Simulation summary

Within GGA-PBEsol, a neutral cadmium-on-strontium antisite defect in orthorhombic CdSr₂O₃ (#71) (30-atom supercell) is found to have a theoretical largest energy gap near the Fermi level of 1.591 eV and a theoretical energy gap between occupied and unoccupied states of 1.591 eV. The (110) surface of KAg3Te2 (C2/m) (8.6 Å film) was studied in TM, where its E_vac − E_CBM equals 3.02 eV.